Calculated properties

Compound; Space group; Case; Functional; Remark; Result
monoclinic FePt3Ni2; P2/m; (001) in-plane biaxial strain of -1.6%; PBEsol; -; "average DOS within approximately ±0.4 eV of the Fermi level 1.220 states/eV per atom; spin polarization near the Fermi level -27.92 %; maximum site-projected spin moment 2.867 μB; strain-induced change in total energy 10.19 meV/atom; average in-plane normal stress (+ tensile, − compressive) -7.560 GPa"
RhNi5Cu2Al8; Cmmm; -; PBEsol; -; average DOS within approximately ±0.4 eV of the Fermi level 0.364 states/eV per atom
orthorhombic Ti2TaRh6Pt3; Pmm2; lattice fixed to that of Ti2TaCo6Pt3; PBE; -; average DOS within approximately ±0.4 eV of the Fermi level 0.455 states/eV per atom
trigonal TaW3S4Se4; P3m1; -; rev-vdW-DF2; doubtful; average DOS within approximately ±0.4 eV of the Fermi level 0.196 states/eV per atom
Ni10Zn3Si3; Amm2; -; PBEsol; -; average DOS within approximately ±0.4 eV of the Fermi level 0.507 states/eV per atom
tetragonal ordered Fe2As0.5P0.5; P4mm; (001) plane strained biaxially by +2.4%, remaining dimensions unchanged; PBEsol; -; "average DOS within approximately ±0.4 eV of the Fermi level 1.010 states/eV per atom; maximum site-projected spin moment 2.192 μB; average in-plane normal stress (+ tensile, − compressive) 7.880 GPa"
tetragonal NbZr2SiO8; P-4m2; lattice fixed to that of NbZr2TiO8; r2SCAN; doubtful; average DOS within approximately ±0.4 eV of the Fermi level 0.215 states/eV per atom
tetragonal LuMn4Al8; I4/mmm; P = 4 GPa; PBE; -; average DOS within approximately ±0.4 eV of the Fermi level 0.631 states/eV per atom
orthorhombic GaB5N3P3; Amm2; -; r2SCAN+D3(BJ); -; average DOS within approximately ±0.4 eV of the Fermi level 0.275 states/eV per atom
trigonal MoReSn2Te8; P3m1; -; PBEsol; -; average DOS within approximately ±0.4 eV of the Fermi level 0.545 states/eV per atom
Ag2CuHgAs2S6; P1; -; PBEsol; -; average DOS within approximately ±0.4 eV of the Fermi level 0.375 states/eV per atom
MgNiFe4O8; R3m; -1.6% biaxial strain in the (0001) plane; BLYP; not the ground state; "average DOS within approximately ±0.4 eV of the Fermi level 0.928 states/eV per atom; spin polarization near the Fermi level -3.15 %; maximum site-projected spin moment 3.752 μB"
orthorhombic MoFeIr2B2; Pmn21; -; PW91; -; "average DOS within approximately ±0.4 eV of the Fermi level 0.550 states/eV per atom; spin polarization near the Fermi level -5.40 %; maximum site-projected spin moment 2.417 μB"
monoclinic In4B2P3Sb2As; Cm; -; PBEsol; -; average DOS within approximately ±0.4 eV of the Fermi level 0.294 states/eV per atom
monoclinic TiRuPt2Si8; P2/m; P = 4 GPa; r2SCAN; -; average DOS within approximately ±0.4 eV of the Fermi level 0.329 states/eV per atom
monoclinic Mo3ReS6Se2; Cm; -; LDA; -; average DOS within approximately ±0.4 eV of the Fermi level 0.229 states/eV per atom
monoclinic B3N2As; C2/m; lattice fixed to that of B3N2P; rev-vdW-DF2; -; average DOS within approximately ±0.4 eV of the Fermi level 0.159 states/eV per atom
cubic HgFeAl4Se8; F-43m; lattice fixed to that of HgFeAl4S8; PBE; -; "average DOS within approximately ±0.4 eV of the Fermi level 0.209 states/eV per atom; spin polarization near the Fermi level -74.52 %; maximum site-projected spin moment 3.212 μB"
trigonal Sn2Si6C5Ge3; P3m1; +3% shear, axes [1-100] and [0001]; GFN1-xTB (tight binding); -; "average DOS within approximately ±0.4 eV of the Fermi level 0.135 states/eV per atom; strain-induced change in total energy -0.181 meV/atom; shear component of the stress tensor 0.062 GPa"
trigonal Pt9Al2Ge; P-3m1; -; PBE; -; average DOS within approximately ±0.4 eV of the Fermi level 0.461 states/eV per atom
YInGaP3; C2/m; -; LAK; -; average DOS within approximately ±0.4 eV of the Fermi level 0.218 states/eV per atom
tetragonal Pt2NiCu9; P4/mmm; -; LDA; doubtful; average DOS within approximately ±0.4 eV of the Fermi level 0.456 states/eV per atom
monoclinic InGaBSb3; Cm; -; PBE; -; average DOS within approximately ±0.4 eV of the Fermi level 0.117 states/eV per atom
cubic rhenium ditelluride; Pa-3; -; TPSS; doubtful; average DOS within approximately ±0.4 eV of the Fermi level 1.012 states/eV per atom